formula, space group, method, result
BaLaGaO4, P212121, r2SCAN, hole effective mass along the b axis 2.5 mₑ; hole effective mass along c 2.8 mₑ; hole eff. mass (a direction) 7.4 mₑ
Na2Pd(SO4)2, P-1, r2SCAN, hole mass 16° off the a-axis 5.2 mₑ; hole effective mass mh* at 19° from the b* axis 21 mₑ
CsRbBe2As2, Cm, r2SCAN+rVV10, hole effective mass along the b axis 0.15 mₑ; mh* (7° from c*) 20 mₑ
KTl2Cl3, Immm, r2SCAN+rVV10, hole effective mass along the b axis 0.42 mₑ; hole eff. mass (a direction) 1.7 mₑ; hole effective mass along c 2.3 mₑ
Ba3LaV3O12, Cm, r2SCAN, hole effective mass along the b axis 12 mₑ; effective mass of holes at an angle of 30° to [101] 22 mₑ
CsZnMnCl5, C2/c, r2SCAN+U+rVV10, hole effective mass at 2° from the c axis 2.3 mₑ; hole effective mass along the b axis 28 mₑ; hole eff. mass (2° from bc-plane normal) 37 mₑ
TlZnPO4 (thallium zinc phosphate), P2_1, r2SCAN, hole effective mass along the b axis 2.6 mₑ; hole effective mass at 6° from the c axis 10 mₑ; hole eff. mass (6° from bc-plane normal) 20 mₑ
In6Br5Cl, Immm, r2SCAN+rVV10, hole eff. mass (a direction) 0.27 mₑ; hole effective mass along the b axis 0.27 mₑ; hole effective mass along c 0.29 mₑ
TlMnScTe3, Cmcm, r2SCAN+rVV10, hole effective mass along the b axis 0.44 mₑ; hole eff. mass (a direction) 0.55 mₑ; hole effective mass along c 1.7 mₑ
RbTlY2S4, P-6m2, r2SCAN+rVV10, m* of holes parallel to the (001) plane 1.9 mₑ; hole effective mass along c 0.47 mₑ
C13H14N4OS, P2_1, r2SCAN+rVV10, hole effective mass at 5° from the c axis 24 mₑ; hole effective mass along the b axis 31 mₑ
C16H12FeO2Se, P-1, r2SCAN+rVV10, effective mass of holes at an angle of 13° to [111] 2.0 mₑ; effective mass of holes at an angle of 27° to [1−1−1] 31 mₑ